HfO2 (Pca21), Ti on Hf's site next to interstitial H, charge 0, C1 symmetry, local vibrational mode: the highest of 3, mainly a stretch of O-H / r²SCAN / 1D anharmonic fundamental frequency along this mode 3450 cm^-1 / anharmonic first-overtone frequency 6721 cm^-1 / anharmonically corrected fundamental band position after H-to-D exchange 2543 cm^-1 / frequency ratio r = ω_H/ω_D including anharmonicity 1.357 / relative anharmonic shift from the harmonic wavenumber -4.7 %